## CoCuAl2 (Cmme), (011) surface, no spin
r2SCAN meta-GGA results
workfunction: 4.65 eV

## YBiAsCl₃ (P3̄)
r2SCAN+rVV10 results
E_f: -1.75 eV atom⁻¹

## Ag₃SbTe₄ (C2/m)
r2SCAN+rVV10 results
density: 7.58 g/cc
formation energy with respect to competing phases: 22 meV atom⁻¹
cohesive energy (E_coh): 2.86 eV atom⁻¹
density of states at the Fermi energy: 0.40 per eV per atom

## ScW₂AlB₄(101̄3) slab (P6₃/mmc)
r2SCAN meta-GGA results
surface formation energy: 2.70 J m-2

## Hf₂OsSi₂(211) slab (P4/mbm)
r2SCAN meta-GGA results
workfunction: 4.30 eV

## PbGe₂O₆(112̄1) slab (P3̄1m)
r2SCAN meta-GGA results
surface formation energy: 1.40 J m-2

## Ag₁₅Pd₂Ir₁₅S₃₂ (P2)
r2SCANh results
calculated fundamental gap including spin–orbit effects: 1.09 eV
density: 7.65 g/cc
formation energy with respect to competing phases: 18 meV atom⁻¹

## WPt (Pmma)
OFR2 results
E_f: -0.25 eV atom⁻¹

## ZnF₂ (P2₁/m)
HSE06 hybrid DFT results
E_f: -2.43 eV atom⁻¹
expt.: ZnF2 (TiO2 type): formation enthalpy -764 kJ/mol

## CaLaAlHfO₆ (Pc)
r2SCAN meta-GGA results
E_ST (hole): 0.56 eV
single-particle level of the hole polaron measured from the VBM: 1.57 eV

## KMoO₃ (Pm3̄m)
r2SCAN meta-GGA results
remark: the magnetic order is undecided
largest local moment: 0.08 μB
magnetization: 0.03 T
magnitude of the spin polarisation of the Fermi-level density of states: 4 %
lowest energy among non-FM spin configurations, referenced to FM: 0.4 meV per magnetic atom

## Y4AlSe2 (Cmcm)
r2SCAN+rVV10 results
net magnetization: 0.00 μB/atom

## K₅H(CN₂)₂ (P4/ncc)
derived from HSE06, and from the study of self-trapping (r2SCAN+rVV10, with the carrier's self-interaction removed), with any spin-orbit correction results
calculated energy gap, corrected for any spin-orbit coupling, minus the depth of the self-trapped hole (STH) state measured from the VBM: 3.96 eV

## MgGa₂SiP₄ (Pmn2₁)
r2SCAN meta-GGA results
net magnetization: 0.00 μB/atom

## Ta₂V₂Sn₂C₃ (C2/m)
r2SCAN meta-GGA results
atomic volume: 13.6 Å3/atom

## Li7BiS2 (P41212)
r2SCAN+rVV10 results
calculated E_g (direct): 2.63 eV